Calculated properties

* Rh3V2O10 (space group P4_2/mnm, no. 136): r²SCAN+rVV10 energy above competing phases 31 meV/atom, states at Fermi level 0.37 per eV per atom
* Pb5Ti6SnO18 (space group P4mm, no. 99), element: Sn: a learned potential, harmonic, on a structure that the potential relaxed and DFT didn't lowest optical phonon at Γ (negative if imaginary) by a learned potential -21 cm⁻¹, highest phonon at Γ without the LO shift by a learned potential 898 cm⁻¹, lowest phonon among the waves that double the cell (negative if imaginary) by a learned potential -21 cm⁻¹, most imaginary phonon (negative, or 0 if there is none) by a learned potential -21 cm⁻¹, top of the phonon spectrum by a learned potential 931 cm⁻¹
* low-temperature phase MnBi: r²SCAN bulk modulus 50 GPa
* NiAlSb (space group F-43m, no. 216): r²SCAN+rVV10 volume 17.1 Å³ per atom